Calculated properties

- 2H-MoTe₂ (P6₃/mmc), Pt incorporated on the Mo sublattice (Pt_Mo): DD-RSH-CAM d_min(Pt–Te), q = +1 2.66 Å, Pt off-site displacement, q = +1 0.33 Å, d_min(Pt–Te), q = 0 2.66 Å, Pt off-site displacement, q = 0 0.30 Å, d_min(Pt–Te), q = -1 2.66 Å, Pt off-site displacement, q = -1 0.12 Å